[r2SCAN+rVV10] monoclinic Na₂Ag₃Cl₈ (space group C2/m, #12): mean Na Bader volume = 9.8 Å3, mean Ag Bader volume = 16.9 Å3, mean Cl Bader volume = 30.7 Å3
[r2SCAN] tetragonal BaIr₂GaAs (space group I4mm, #107): mean Ba Bader volume = 25.7 Å3, mean Ir Bader volume = 21.6 Å3, mean Ga Bader volume = 17.7 Å3, mean As Bader volume = 19.8 Å3
[r2SCAN+rVV10] K5AuO2 (space group Cmcm): mean K Bader volume = 23.4 Å3, mean Au Bader volume = 52.4 Å3, mean O Bader volume = 23.0 Å3
[r2SCAN] trigonal V₄Si₂CN (space group P3̄m1, #164): mean V Bader volume = 8.8 Å3, mean Si Bader volume = 16.8 Å3, mean C Bader volume = 10.4 Å3, mean N Bader volume = 9.6 Å3